Computed values

[G0W0 from r²SCAN] O6 Pb1 Ra2 Ti1 (space group Fm-3m, no. 225): theoretical band gap by G0W0, as the ionisation rates use it = 2.80 eV, holes' onset of fast impact ionisation by G0W0 = 7.0 eV, lifetime of electrons 15 eV above the conduction bottom by G0W0 = 1.57 fs